First-principles data

Within DFT (r2SCAN), BaCa(BO3)F [Cm] (remark: signs depend on the cell's orientation) is found to have a piezoelectric coefficient e11 of 0.33 C m⁻², a piezoelectric coefficient e12 of 0.08 C m⁻², a piezoelectric coefficient e13 of -0.33 C m⁻², a piezoelectric coefficient e15 of 0.14 C m⁻², a piezoelectric coefficient e24 of 0.20 C m⁻² and a piezoelectric coefficient e26 of 0.71 C m⁻². Within r²SCAN+U, β-NiUO4 (at 300 K) is found to have a 50% thermal conductivity accumulation frequency of 67 cm⁻¹ and a 90% thermal conductivity accumulation frequency of 251 cm⁻¹.